First-principles data

CH3C(CH2)NH2 adsorbed on the Si-terminated NiSi2(111) surface; rev-vdW-DF2 (remark: this method missed its lab check); energy of adsorption (negative = exothermic) -1.14 eV; E_form (ref. CH4(g), NH3(g), H2(g)) 2.10 eV
unsupported (0001) nanosheet of 6 cation layers taken from the wurtzite polymorph of AlN (P6_3mc), 2×2 cell, with 3 × (OH⁻ added on the positive face and H⁺ added on the negative face) per 33 Å² cell; HSE06 on r²SCAN+rVV10 geometries (remark: this method missed its lab check; sensitive to the arrangement of H; the k-mesh can miss a band edge); E_vac − E_VBM(bulk) at the positive polar surface 6.33 eV; E_vac − E_VBM(bulk) at the negative polar surface 4.73 eV
gaseous WOF2; PBE0-D3(BJ); d(W-F), central atom to ligand 1.832 Å; d(W-O), central atom to ligand 1.666 Å; net atomic charge of the central W (IAO analysis) 1.43 e; q(W) from Bader analysis, central atom 2.17 e
the reaction HCN* → CH* + N* on Si-terminated NbSi2(10-12); harmonic transition-state theory on RPBE//rev-vdW-DF2 (remark: the barrier may be far too high, as the path may not begin at the reactant's lowest pose); log10 of the forward rate constant in s⁻¹ at 200 °C 3.8; log10 of the forward rate constant in s⁻¹ at 300 °C 5.5; log10 of the forward rate constant in s⁻¹ at 400 °C 6.7; log10 of the reactive uptake coefficient per gas-surface collision at T = 300 °C -0.6
e + TaOF3 → F + TaOF2+ + 2e (dissociative ionization, gas phase); PBE0-D3(BJ)//ωB97X-D3(BJ) (remark: not checked against measurements); thermodynamic threshold energy at 0 K 15.41 eV
beta-gallia (C2/m, monoclinic), substitutional Nb impurity at the Ga site (NbGa), on the 4i site with 6 O neighbours at a mean 2.00 Å; r2SCAN (remark: a lower state may be missing; the spin is unsure); no. of unpaired electrons for defect charge +2 0.0; no. of unpaired electrons for defect charge +1 1; local magnetic moment on the Nb atom in charge state +1, within its PAW sphere 0.78 μB
HfO2 (Pca21), interstitial O, charge +1, spin 1/2, about C1 symmetry, nucleus: O with 3 Hf at 2.06 to 2.16 Å, 3.38 Å from the atom with the most spin; DD-PBE0 on HSE06 geometries (remark: this charge is never the stable one; the electron may be partly the host's own); isotropic ¹⁷O HFCC -4.30 MHz; ¹⁷O dipolar hyperfine coupling T (A∥ = a_iso + 2T) -4.21 MHz; ¹⁷O quadrupolar coupling constant CQ 1.82 MHz; local spin population from Voronoi analysis 0.023 electrons
clean Cu(111), reaction EtSH → SH* + C2H5* (EtSH = ethanethiol), 0.88 nm² cell, gas at 10 Pa; transition-state theory on optB88-vdW//r²SCAN+rVV10 (remark: r2SCAN+rVV10 missed its lab check on sticking probabilities; with estimated vibrations); lg(k/s⁻¹) for the reaction starting from the adsorbed state, 250 °C 2.9
O_i defect in amorphous In-Ga-Zn oxide, cation ratio In:Ga:Zn = 3:1:1, at a site where it rests at charge 0 as a peroxide ion, with O bonded to Ga at 2.08 Å, In at 2.11 Å, and O bonded to In at 2.18 Å, In at 2.24 Å, In at 2.43 Å, Fermi level at the conduction band minimum, against ½O2; HSE06 (relaxed in HSE06) (remark: a learned potential made the glass; not checked against measurements, and a related check on crystals missed; one site in one model; a lower form of another sort isn't counted); formation energy of the defect in the -1 charge state 0.35 eV
gaseous SiHF2I⁺, doublet, cation of: difluoroiodosilane; ωB97X-D3(BJ); Si-H internuclear distance 1.456 Å; distance from central Si to ligand F 1.558 Å; Si-I internuclear distance 2.578 Å; angle subtended at Si by two F atoms 115 °; F–Si–H angle 116 °; F–Si–I angle 100 °
Ge (Fd-3m), Tl on Ge's site at the intrinsic stacking fault on (111), charge -1, relative to its site in the bulk; HSE06 on r²SCAN geometries (VASP) (remark: not checked against measurements); site energy ΔE in a hexagonal (ABA) stacking environment, 0.4 Å from the central plane of the planar defect -0.034 eV; site energy ΔE in a hexagonal (ABA) stacking environment, 2.9 Å from the central plane of the planar defect -0.032 eV
ScNiSn (Pnma), r2SCAN structure, axes b < a < c; r²SCAN + spin-orbit coupling + Boltzmann transport with a constant mean free path (remark: not checked against measurements); transverse orbital magnetoresistance ratio averaged over three axes for field times mean free path of 100 T nm 2.6 %; transverse orbital magnetoresistance ratio averaged over three axes for field times mean free path of 1000 T nm 47 %; longitudinal orbital magnetoresistance Δρ/ρ at Bℓ = 100 T nm, averaged over three axes 0.97 %; longitudinal orbital magnetoresistance Δρ/ρ at Bℓ = 1000 T nm, averaged over three axes 15 %